Calculated properties

## Cu9Mg3Y2 (space group C222)
r2SCAN results
spectral position of the reflectivity minimum: 470 nm
reflectivity at the bottom of the spectral dip: 51 %